First-principles data

Task: estimate the PET-OMat-S+D3(BJ) (machine-learned potential) result for BeCu2Br2Cl2 [Fmm2].
Answer: cell volume per atom 21.0 Å3/atom

Task: estimate the HSE06 result for tetragonal Ba₂CrNbSO₅ [I4mm] (remark: not the ground state).
Answer: cell volume per atom 14.7 Å3/atom

Task: estimate the PBE0 result for rhombohedral BaCa₂SeO₆ [R3̄] ((0001) plane strained biaxially by -1%).
Answer: cell volume per atom 13.9 Å3/atom

Q: What does PBEsol give for CuAu2 [C2/m]?
A: The cell volume per atom is 15.3 Å3/atom.

Task: estimate the HSE06+D3 result for monoclinic InCl₂Br [Cm].
Answer: cell volume per atom 29.6 Å3/atom

Task: estimate the BEEF-vdW result for In2SnSe [I-42d].
Answer: cell volume per atom 35.7 Å3/atom

Task: estimate the rVV10 result for monoclinic Ga₃TeSe₂ [Cm] ((001) plane strained biaxially by +1%).
Answer: cell volume per atom 28.2 Å3/atom

Task: estimate the HSE06+D3 result for rhombohedral CdAt₂ [R3̄m] (at p = 0.5 GPa).
Answer: cell volume per atom 38.4 Å3/atom